DFT results

[HSE] O vacancy near the o-Hf0.5Zr0.5O2(100)/a-SiO2 interface, distance from interface 1 into the amorphous SiO2: 1.9 Å (remark: one site in one model; shallow levels aren't counted; the defect moves or rebonds away from this site; a nearby site is lower; a lower state of another sort isn't counted): most stable charge state for EF at the valence band maximum of orthorhombic Hf0.5Zr0.5O2 = 2 e, most stable charge state for EF at the conduction band minimum of orthorhombic Hf0.5Zr0.5O2 = 0.00 e
[HSE] an O vacancy with added F near the interface of orthorhombic Hf0.5Zr0.5O2(100) on amorphous Al2O3, 0.0 Å into the amorphous Al2O3 from interface 1 (remark: one site in one model; shallow levels aren't counted): most stable charge state for EF at the valence band maximum of orthorhombic Hf0.5Zr0.5O2 = 1 e, most stable charge state for EF at the conduction band minimum of orthorhombic Hf0.5Zr0.5O2 = -1 e